First-principles data

crystal  space group  case  functional  remark  result
Fe₇B₃  P6₃mc, no. 186  neutral boron-on-iron antisite defect (site 1 of 3), 40-atom host supercell, Fe-rich regime  DFT-PBEsol  -  formation energy 2.6 eV
perovskite YGaO₃  -  -  BEEF-vdW  -  computed widest DOS gap near the Fermi level EF 4.155 eV; computed occupied-unoccupied gap 4.155 eV
CaIr₂SiGe  I4mm, no. 107  neutral silicon-on-germanium antisite defect, 25-atom cell, chemical potentials of the pure elements  MS1  doubtful: it includes the strain energy of another functional's geometry  formation energy -0.3 eV
Ta₂Sn₃Se₁₀  P3̄m1, no. 164  neutral tantalum-on-tin antisite defect (site 2 of 2), 45-atom supercell  r²SCAN+D3(BJ)-ATM  -  D(E) averaged from about 0.4 eV below to about 0.4 eV above EF 0.305 states/eV per atom